harmonic free energies on r2SCAN+rVV10//rev-vdW-DF2 gives NH₃(ads) on Ru(101̄1) (0.93 nm² cell) (remark: rough, and ignores reactions) a θeq at 200 °C and 10 Pa NH₃ of 2.2 per nm², a θeq at 300 °C and 10 Pa NH₃ of 1.1 per nm² and a θeq at 400 °C and 10 Pa NH₃ of 0.0 per nm². harmonic free energies on RPBE//rev-vdW-DF2 predicts that an adlayer of NH3 on W(110) (1.14 nm² cell) (remark: rough, and ignores reactions) has a θeq at 200 °C and 10 Pa NH₃ of 0.0 per nm², a θeq at 300 °C and 10 Pa NH₃ of 0.0 per nm² and a θeq at 400 °C and 10 Pa NH₃ of 0.0 per nm². harmonic free energies on optB88-vdW//rev-vdW-DF2 predicts that a layer of F adatoms on NiSi(010) with Ni/Si termination (lattice constants b < a < c) (1.16 nm² cell) (remark: not checked against measurements; rough, and ignores reactions; a lower bound, as no denser layer was counted) has a θeq at 200 °C and 10 Pa F₂ of 14.7 per nm², a θeq at 300 °C and 10 Pa F₂ of 14.7 per nm² and a θeq at 400 °C and 10 Pa F₂ of 14.7 per nm². harmonic free energies on rev-vdW-DF2 gives adsorbed layer of H atoms on Pt(111) (1.29 nm² cell) (remark: rough, and ignores reactions) a θeq at 200 °C and 10 Pa H₂ of 0.8 per nm², a θeq at 300 °C and 10 Pa H₂ of 0.0 per nm² and a θeq at 400 °C and 10 Pa H₂ of 0.0 per nm². harmonic free energies on rev-vdW-DF2 predicts that an adlayer of NO on Co/Si-terminated CoSi2(110) (1.21 nm² cell) (remark: not checked against measurements; rough, and ignores reactions; a lower bound, as no denser layer was counted) has a θeq at 200 °C and 10 Pa NO of 9.9 per nm², a θeq at 300 °C and 10 Pa NO of 9.9 per nm² and a θeq at 400 °C and 10 Pa NO of 9.9 per nm². harmonic free energies on optB88-vdW//rev-vdW-DF2 gives NH₃ overlayer on CoSi(100) with both Co and Si exposed (1.17 nm² cell) (remark: not checked against measurements; rough, and ignores reactions) a θeq at 200 °C and 10 Pa NH₃ of 0.9 per nm², a θeq at 300 °C and 10 Pa NH₃ of 0.0 per nm² and a θeq at 400 °C and 10 Pa NH₃ of 0.0 per nm². harmonic free energies on rev-vdW-DF2 predicts that atomic nitrogen adsorbed as a layer on Hf/N-terminated HfN(100) (1.03 nm² cell) (remark: not checked against measurements; rough, and ignores reactions) has a θeq at 200 °C and 10 Pa N₂ of 0.0 per nm², a θeq at 300 °C and 10 Pa N₂ of 0.0 per nm² and a θeq at 400 °C and 10 Pa N₂ of 0.0 per nm². harmonic free energies on rev-vdW-DF2 predicts that PF₃(ads) on Rh(111) (1.01 nm² cell) (remark: rough, and ignores reactions) has a θeq at 200 °C and 10 Pa PF₃ of 4.0 per nm², a θeq at 300 °C and 10 Pa PF₃ of 4.0 per nm² and a θeq at 400 °C and 10 Pa PF₃ of 4.0 per nm².